Q: What does PBE0-D3(BJ) give for gaseous Be(OEt)2?
A: The Be-O bond length (central atom to ligand) is 1.413 Å, the IAO partial charge of the central Be atom is 1.66 e and the Q_Bader of the central Be is 1.72 e.